DFT results

Pt2Cu7 in Fmmm
functional: RPBE
remark: −2.99 eV on another face
E_ads(O) − E_ads(OOH) (RPBE): -2.35 eV

η6-Cu5Sn4
functional: RPBE
remark: −2.61 eV and −2.78 eV on other faces
E_ads(O) − E_ads(OOH) (RPBE): -2.94 eV